{"compound": "zinc blende gallium phosphide", "space_group": "F-43m, #216", "system": "defect pair of a substitutional Zn impurity at the Ga site and a P-site vacancy, charge +1, spin 1/2, about C3v symmetry, nucleus: P with 4 Ga at 2.32 to 2.39 Å, 2.32 Å from the atom with the most spin, mean of 3 alike", "method": "r²SCAN on HSE06 geometries", "remark": "this charge is never the stable one; the isotropic part lacks core polarization", "A_iso(³¹P) [MHz]": 15.0, "axial hyperfine parameter b of phosphorus-31 (with A∥ = a + 2b) [MHz]": 8.21}
{"compound": "ZB indium phosphide", "system": "substitutional Mn impurity at the In site, charge -1, spin 5/2, about Td symmetry, nucleus: P with 1 Mn at 2.48 Å and 3 In at 2.54 Å, 2.48 Å from the atom with the most spin, mean of 4 alike", "method": "HSE06", "remark": "the isotropic part lacks core polarization", "A_iso(³¹P) [MHz]": 5.06, "axial hyperfine parameter b of phosphorus-31 (with A∥ = a + 2b) [MHz]": 0.08}